When Mg substituting for In in Y2ScInN4 in C2/m (1 in 4) is calculated with TM, the theoretical maximum gap around the Fermi energy is 0.940 eV and the theoretical energy separation between the highest filled and lowest empty states is 0.000 eV. We ran GGA-PBEsol on a (100) slab of CaBe2Ge2-type CeNi2As2 (d_slab = 6.3 Å) and found that its work function is 4.0 eV. When Na2SnGeF4Br2 in Pm, monoclinic is calculated with HSE06 hybrid DFT, the formation energy is -2.0 eV per atom. When the (001) surface of NiV2O6 in C2/c (8.0 Å film) is calculated with HSE06 hybrid DFT, the surface energy σ is 0.7 J/m^2. We ran GGA-PBEsol on the (010) surface of SrNi2ZnF8 in Cmmm (10.5 Å film) and found that its magnetization M is 0.3 Bohr magnetons per atom. We ran HSEsol+SOC on Na substituting for K in KNbO3 in Amm2 (1 in 6) and found that its theoretical maximum gap around the Fermi energy is 3.385 eV and its theoretical energy separation between the highest filled and lowest empty states is 3.385 eV. When a thin film exposing the (10-10) face of Y2RhGa3 (ca. 14 Å thick, in the ordered crystal's own setting, outermost Ga sites occupied by Al) is calculated with r2SCAN meta-GGA, the N(E) within ~0.2 eV of EF is 0.423 states/eV per atom. When a substitutional vanadium impurity at the chromium site in CrHfCN in Cm, monoclinic (1/8 substitution) is calculated with r2SCAN+rVV10 (remark: doubtful: the moment doesn't fit the electron count, so bands are partly filled on this k-mesh), the total spin moment ms of the cell is 1.188 Bohr magnetons and the highest spin moment of any atom is 2.387 Bohr magnetons. We ran GGA-PBEsol on Zr4AuIn3 in P4/mmm, tetragonal and found that its atomic volume is 21 Å3/atom. We ran DFT-LDA on a (010) slab of NaSnF2Cl in P21/m, monoclinic (d_slab = 9.9 Å) and found that its CBM depth below vacuum is 2.3 eV. We ran SevenNet-0 (machine-learned potential) on Ba2SrRu3O9 in R-3m and found that its bulk modulus B is 103 GPa. When a (110) slab of NbNi2Sn in Fm-3m, cubic (d_slab = 10.8 Å) is calculated with PET-OMat-S (machine-learned potential), the surface energy σ is 1.3 J/m^2. We ran DFT-LDA on Co3Cu2Al8 in Cmmm, orthorhombic and found that its N(E) within ~0.4 eV of EF is 0.384 states/eV per atom. We ran r2SCAN meta-GGA on a (10-10) slab of Sc2Hf3N4 in P-3m1, trigonal (d_slab = 8.3 Å) and found that its average nearest-neighbour interatomic distance is 2.135 Å, its film thickness t from the outermost nuclear positions is 7.089 Å and its shortest interatomic distance is 2.008 Å. We ran TM on the point defect Zn_Mg in Sr2MgAg in P4/mmm, tetragonal (1/8 substitution) and found that its N(E) within ~0.4 eV of EF is 0.827 states/eV per atom. We ran SCAN+rVV10 on the point defect Se_S⁰ in Cd2HgS2Se in I-4m2, tetragonal (30-atom supercell, referenced to the pure elements) (remark: doubtful: it includes the strain energy of another functional's geometry) and found that its E_f is 0.1 eV. When the point defect v_O⁰ in ThOI2 in R3m, rhombohedral (28-atom host supercell) is calculated with LAK, the theoretical maximum gap around the Fermi energy is 1.673 eV and the theoretical energy separation between the highest filled and lowest empty states is 0.539 eV. We ran LAK on the point defect Si_Ge (next to 6 Os and 3 Sc) in ScOsGe in P-62m, hexagonal (1/9 substitution) and found that its N(E) within ~0.4 eV of EF is 0.218 states/eV per atom. We ran MS-B86bl on the point defect Pt_Mo (10-fold site) in MoAl4 in Cm, monoclinic (1/6 substitution) and found that its N(E) within ~0.4 eV of EF is 0.287 states/eV per atom. We ran GGA-PBEsol on the point defect v_O⁰ in AcCuTeO6 in P312, trigonal (27-atom host supercell) (remark: doubtful: two programs disagree under PBEsol) and found that its total spin moment ms of the cell is 4 Bohr magnetons and its highest spin moment of any atom is 0.917 Bohr magnetons. When a neutral Ni vacancy (site 1 of 3) in CoNi3Ge4 in Pm (32-atom cell, from the pure elements) is calculated with PET-OMat-S (machine-learned potential), the E_f is 1.2 eV. We ran GGA-PBEsol on TiNbVIr in F-43m, cubic and found that its bulk modulus B is 226 GPa. When the point defect v_Mo⁰ (site 1 of 2) in a sheet of TaMo2S6 (27-atom supercell, referenced to the pure elements) is calculated with r2SCAN+SOC, the E_f is 6.8 eV. When Cd5ZnS3Se3 in R3, rhombohedral is calculated with HSE06 hybrid DFT, the theoretical maximum gap around the Fermi energy is 1.706 eV and the theoretical energy separation between the highest filled and lowest empty states is 1.706 eV. When the point defect Se_i⁰ in Pt2SSe2Te in Pm, monoclinic (24-atom supercell, referenced to the pure elements) is calculated with r2SCAN meta-GGA (remark: doubtful: it includes the strain energy of another functional's geometry), the E_f is 2.5 eV. We ran HISS on a 2D sheet of ScBr2I in C2/m, monoclinic (layer count 1) and found that its CBM depth below vacuum is 3.5 eV. When the point defect W_Ta in Ta4V3Rh in P4/mmm, tetragonal (1/16 substitution) is calculated with HSE06 hybrid DFT, the N(E) within ~0.4 eV of EF is 0.811 states/eV per atom. We ran optPBE-vdW on Cd substituting for Al (site 3 of 3) in Ga2Al3BAs6 in Cm (1 in 18) (remark: doubtful: it includes the strain energy of another functional's geometry) and found that its substitution energy is 1.4 eV. When the point defect v_Se⁰ (site 4 of 8) in NbWMo2Se8 in Cm, monoclinic (24-atom host supercell) is calculated with r2SCAN meta-GGA, the N(E) within ~0.4 eV of EF is 0.374 states/eV per atom. When the point defect Sr_Ba (8-fold site) in Ba2Sc2O5 in P4/mmm, tetragonal (1/8 substitution) is calculated with evGW@r2SCAN, the theoretical maximum gap around the Fermi energy is 3.303 eV and the theoretical energy separation between the highest filled and lowest empty states is 3.303 eV. When RuPt2Ni2Al5 in P4mm, tetragonal is calculated with PET-OMat-S (machine-learned potential) (remark: without LO-TO splitting), the maximum zone-center phonon frequency (no LO-TO splitting) is 400 cm-1. When In2Ga5AlP8 in P3m1 is calculated with PBE0, the theoretical maximum gap around the Fermi energy is 2.329 eV and the theoretical energy separation between the highest filled and lowest empty states is 2.329 eV.